Calculated properties

gaseous Co(NH2)(iPr-amd) (name: amido(N,N'-diisopropylacetamidinato)cobalt) was studied in ωB97X-D3(BJ), where its Hirshfeld charge on the Co atom equals 0.37 e, its Hirshfeld charge on the amido ligand equals -0.24 e, its Hirshfeld charge on the N,N'-diisopropylacetamidinato ligand equals -0.13 e, its Hirshfeld spin population on the Co atom equals 2.65, its Hirshfeld spin population on the amido ligand equals 0.18 and its Hirshfeld spin population on the N,N'-diisopropylacetamidinato ligand equals 0.17.